Computed values

According to r2SCAN meta-GGA, La4Al13 (C2/m) has an ω_p of 2.64 eV, an RMS Fermi velocity of 4.52 ×10⁵ m/s, a ρ_0λ product of 34.1 ×10⁻¹⁶ Ω m², a ħω_p,min of 2.23 eV, a highest plasma frequency ω_p in any direction of 3.07 eV and a figure of merit ρλ along the optimal transport axis of 24.9 ×10⁻¹⁶ Ω m². At the r2SCAN+rVV10 level, tetragonal ThSiTe (I4/mmm, tetragonal) shows an ω_p of 3.11 eV, an RMS Fermi velocity of 6.76 ×10⁵ m/s, a ρ_0λ product of 37.1 ×10⁻¹⁶ Ω m², a ħω_p,min of 1.67 eV, a highest plasma frequency ω_p in any direction of 3.63 eV and a figure of merit ρλ along the optimal transport axis of 27.6 ×10⁻¹⁶ Ω m². At the r2SCAN meta-GGA level, CaIr12B6 (R-3m) shows an ω_p of 2.83 eV, an RMS Fermi velocity of 2.46 ×10⁵ m/s, a ρ_0λ product of 16.5 ×10⁻¹⁶ Ω m², a ħω_p,min of 2.72 eV, a highest plasma frequency ω_p in any direction of 3.05 eV and a figure of merit ρλ along the optimal transport axis of 16.4 ×10⁻¹⁶ Ω m². According to r2SCAN meta-GGA, tetragonal Hf4ZrC4 (I4/m, tetragonal) has an ω_p of 3.40 eV, an RMS Fermi velocity of 5.44 ×10⁵ m/s, a ρ_0λ product of 24.0 ×10⁻¹⁶ Ω m², a ħω_p,min of 3.29 eV, a highest plasma frequency ω_p in any direction of 3.46 eV and a figure of merit ρλ along the optimal transport axis of 23.6 ×10⁻¹⁶ Ω m². At the r2SCAN meta-GGA level, UIrPt4 (F-43m) shows an ω_p of 3.33 eV, an RMS Fermi velocity of 2.78 ×10⁵ m/s, a ρ_0λ product of 15.5 ×10⁻¹⁶ Ω m² and a transport spin polarisation of -46 %. At the r2SCAN meta-GGA level, tetragonal CeB2C2 (P4/mbm, tetragonal) shows an ω_p of 3.24 eV, an RMS Fermi velocity of 3.40 ×10⁵ m/s, a ρ_0λ product of 19.4 ×10⁻¹⁶ Ω m², a ħω_p,min of 2.34 eV, a highest plasma frequency ω_p in any direction of 3.61 eV and a figure of merit ρλ along the optimal transport axis of 17.1 ×10⁻¹⁶ Ω m². According to r2SCAN meta-GGA, trigonal Cs3Na2HgF9 (P-3m1, trigonal) has an ω_p of 0.44 eV, an RMS Fermi velocity of 0.47 ×10⁵ m/s, a ρ_0λ product of 133 ×10⁻¹⁶ Ω m², a ħω_p,min of 0.27 eV, a highest plasma frequency ω_p in any direction of 0.50 eV and a figure of merit ρλ along the optimal transport axis of 106 ×10⁻¹⁶ Ω m². According to r2SCAN meta-GGA, orthorhombic ZrRhPtCu (Pmmm, orthorhombic) has an ω_p of 3.00 eV, an RMS Fermi velocity of 5.39 ×10⁵ m/s, a ρ_0λ product of 34.3 ×10⁻¹⁶ Ω m², a ħω_p,min of 2.92 eV, a highest plasma frequency ω_p in any direction of 3.10 eV and a figure of merit ρλ along the optimal transport axis of 31.3 ×10⁻¹⁶ Ω m². According to r2SCAN meta-GGA, tetragonal Zr4GaAl (P4/mcc, tetragonal) has an ω_p of 3.61 eV, an RMS Fermi velocity of 3.52 ×10⁵ m/s, a ρ_0λ product of 14.3 ×10⁻¹⁶ Ω m², a ħω_p,min of 3.18 eV, a highest plasma frequency ω_p in any direction of 4.33 eV and a figure of merit ρλ along the optimal transport axis of 10.5 ×10⁻¹⁶ Ω m². According to r2SCAN meta-GGA, tetragonal VNi5Ga4 (P4/mmm, tetragonal) has an ω_p of 4.95 eV, an RMS Fermi velocity of 4.71 ×10⁵ m/s, a ρ_0λ product of 10.1 ×10⁻¹⁶ Ω m², a ħω_p,min of 4.40 eV, a highest plasma frequency ω_p in any direction of 5.21 eV and a figure of merit ρλ along the optimal transport axis of 8.91 ×10⁻¹⁶ Ω m². According to r2SCAN meta-GGA, tetragonal PdCuSn (I4mm, tetragonal) has an ω_p of 7.16 eV, an RMS Fermi velocity of 10.6 ×10⁵ m/s, a ρ_0λ product of 10.3 ×10⁻¹⁶ Ω m², a ħω_p,min of 7.06 eV, a highest plasma frequency ω_p in any direction of 7.21 eV and a figure of merit ρλ along the optimal transport axis of 10.2 ×10⁻¹⁶ Ω m². According to r2SCAN meta-GGA, Ba4RhO (Cmcm) has an ω_p of 1.83 eV, an RMS Fermi velocity of 3.16 ×10⁵ m/s, a ρ_0λ product of 49.4 ×10⁻¹⁶ Ω m², a ħω_p,min of 0.89 eV, a highest plasma frequency ω_p in any direction of 2.29 eV and a figure of merit ρλ along the optimal transport axis of 31.0 ×10⁻¹⁶ Ω m². At the r2SCAN meta-GGA level, tetragonal Zr5SbP2 (I4/mcm, tetragonal) shows an ω_p of 2.23 eV, an RMS Fermi velocity of 2.94 ×10⁵ m/s, a ρ_0λ product of 31.2 ×10⁻¹⁶ Ω m², a ħω_p,min of 2.03 eV, a highest plasma frequency ω_p in any direction of 2.58 eV and a figure of merit ρλ along the optimal transport axis of 25.0 ×10⁻¹⁶ Ω m². According to r2SCAN meta-GGA, tetragonal Mg4PdSn3 (P4/mmm, tetragonal) has an ω_p of 7.75 eV, an RMS Fermi velocity of 12.2 ×10⁵ m/s, a ρ_0λ product of 10.9 ×10⁻¹⁶ Ω m², a ħω_p,min of 5.30 eV, a highest plasma frequency ω_p in any direction of 8.73 eV and a figure of merit ρλ along the optimal transport axis of 8.90 ×10⁻¹⁶ Ω m². At the r2SCAN meta-GGA level, BaZn3Al2 (Cmcm) shows an ω_p of 3.52 eV, an RMS Fermi velocity of 5.98 ×10⁵ m/s, a ρ_0λ product of 25.2 ×10⁻¹⁶ Ω m², a ħω_p,min of 3.14 eV, a highest plasma frequency ω_p in any direction of 4.11 eV and a figure of merit ρλ along the optimal transport axis of 19.2 ×10⁻¹⁶ Ω m². At the r2SCAN meta-GGA level, tetragonal YRh2Zn2 (P4/mbm, tetragonal) shows an ω_p of 3.99 eV, an RMS Fermi velocity of 6.40 ×10⁵ m/s, a ρ_0λ product of 20.4 ×10⁻¹⁶ Ω m², a ħω_p,min of 3.01 eV, a highest plasma frequency ω_p in any direction of 4.40 eV and a figure of merit ρλ along the optimal transport axis of 17.1 ×10⁻¹⁶ Ω m².